Calculated properties

(0001)-oriented α-Al$_2$O$_3$ with its surface hydroxylated to 15.3 bridging OH per nm², C atom (in CH3AlClO3; bonded to 2 H, O and Al) of the adsorbed product of the step O-AlMeCl* + O3 → O-AlCl(CH2-OOOH)* (earlier: AlMe2Cl monomer binds at O-H and loses Me as CH4), adsorbed at an areal density of 0.73/nm² by PBEsol ΔSCF on r2SCAN+rVV10 geometries (remark: its lab check passed, but had no case like this; the product may have lower forms) => C 1s core-level binding energy (CLBE, from the surface's pre-adsorption vacuum level, aligned to one measured peak) 288.99 eV
monoclinic HfO$_2$(001) film with Ti$_3$AlC(001) top and bottom electrodes, C atom (bonded to 6 Ti at 2.02 to 2.15 Å; 3.0 Å from the defect's centre; 2.1 Å into the electrode from the electrode's other outer plane) at interstitial F (4.1 Å into the electrode from the electrode's outer plane) in a stack by r2SCAN ΔSCF (remark: atoms' shifts narrowly missed their lab check; one small model of the interface; the stack's own moments are left out) => Fermi-level-referenced C 1s binding energy (calibrated with one measured line) 282.04 eV, shift in the carbon 1s binding energy from its average in the interior of the electrode in the structure without the defect 0.06 eV